r2SCAN run on FeCoSi2 (P21) finished: max. atomic moment = 0.74 μ_B, spontaneous magnetization = 0.28 T, abs((N_↑ − N_↓)/(N_↑ + N_↓)) at E_F = 43 %, ferromagnetic stabilization energy relative to the lowest competing magnetic order = 24 meV per magnetic atom
PBE run on Ni2F5 (C2/c, monoclinic) finished: density = 4.30 g/cm^3, E_hull (compound itself excluded from the hull) = 56 meV/atom, cohesion energy = 3.77 eV per atom, D(E_F) = 0.55 per eV per atom
r2SCAN run on NiCdSb2 (P-3m1, trigonal), no spin finished: incompressibility = 75 GPa
r2SCAN+U+rVV10 run on BiMnO3 (Cc) finished: density = 8.47 g/cm^3, D(E_F) = 0.082 per eV per atom; vs measured: BiMnO3 (perovskite): density 8.43 g/cm³ (from unit-cell volume)
r2SCAN run on SrLaMgTaO6 (C2/m, monoclinic) finished: mean atomic volume = 12.7 Å3/atom
PBE run on Ba3Ca3InBi2 (P-62m, hexagonal) finished: total magnetic moment per atom = 0.10 Bohr magnetons per atom
HSEsol run on Li4GeSe4 (I-42m, tetragonal) finished: computed energy gap = 3.32 eV
r2SCAN+rVV10 run on TlP4Cl (P2_1/m, monoclinic) finished: mean atomic volume = 25.0 Å3/atom
r2SCAN+rVV10 run on Tl2FeSe2 (C2/m, monoclinic) finished: total magnetic moment per atom = 0.00 Bohr magnetons per atom
r2SCAN run on TaNi6Al (P-6m2, hexagonal) finished: total magnetic moment per atom = 0.00 Bohr magnetons per atom
r2SCAN run on SrEuZr2O6 (Cmmm) (remark: the crystal is unstable) finished: energy required to liberate one O2 molecule = 11.36 eV per molecule
r2SCAN+U run on Mg2FeTaO6 (R3, rhombohedral) finished: E_form = -2.79 eV per atom